compound  space group  case  method  remark  net spin on all the In atoms [electrons]  net spin on all the P atoms [electrons]  net spin on all the Si atoms [electrons]
cubic InP  F$\bar{4}$3m  Si-on-P substitution, net charge 0, electron spin 1/2, roughly Cs local symmetry  DD-PBE0 on HSE06 geometries  sensitive to the k-mesh  0.13  0.65  0.22